Calculated properties

r2SCAN run on PrSc3S6 (space group P21/m) (remark: 4f levels left out) finished: calculated direct gap Eg^dir = 0.93 eV
r2SCAN+rVV10 run on C16H20Cl2NiO10 (space group P-1) finished: mh* (3° from a*) = 2.0 mₑ, effective mass of holes at 2° to the b-axis = 14 mₑ